crystal; symmetry; case; theory; result
AgCu2GaS4; Pmn2_1, orthorhombic; neutral Cu vacancy, relative to the pure elements, supercell of 32 atoms; PBEsol; energy of formation 1.93 eV
Y2ZrSb3(1 0 0) surface; I4/mmm, tetragonal; 8.5-Å-thick slab; HSE06; computed band gap 0.00 eV